hexagonal manganese(II) sulfide (space group P6<sub>3</sub>/mmc, no. 194) by r²SCAN -> largest spin moment on one atom 3.893 μB; vs expt.: MnS (α, Fm-3m): ordered moment 5 μB (for Mn, low temperature, neutron diffraction)
layered perovskite Sr2MoO4 (space group I4/mmm), +1.5% biaxial strain in the (001) plane by vdW-DF -> density of states within about 0.2 eV of the Fermi level 0.437 states/eV per atom